{"compound": "CaAl2HfO6", "space_group": "Imm2", "method": "AM05", "electron effective mass m* [m_0]": 1.11}
{"compound": "brookite titanium dioxide", "method": "GGA-PBE", "electron effective mass m* [m_0]": 1.52, "experimental value": "TiO2 (anatase, I41/amd): electron mass 1 m_e (smallest effective mass, slightly oxygen-deficient)"}
{"compound": "rhombohedral ordered Sc0.2Ga0.4Al0.4N", "space_group": "R3m", "system": "under 5 GPa", "method": "DFT-LDA", "electron effective mass m* [m_0]": 1.46}
{"compound": "antimony trisulfide", "system": "two-dimensional crystal", "method": "GGA-PBE", "electron effective mass m* [m_0]": 0.24}
{"compound": "hexagonal InAlO3", "space_group": "P6_3/mmc", "method": "GGA-PBEsol", "electron effective mass m* [m_0]": 0.27}
{"compound": "orthorhombic LiHgPO4", "space_group": "Pnma", "method": "r²SCAN", "electron effective mass m* [m_0]": 0.43}
{"compound": "Pb2ZrHfO6", "space_group": "R3m", "method": "DFT-LDA", "electron effective mass m* [m_0]": 0.33}
{"compound": "monoclinic In2Ga3AlN6", "space_group": "Cm", "system": "(001) plane strained biaxially by -1.5%", "method": "GGA-PBEsol", "electron effective mass m* [m_0]": 0.14}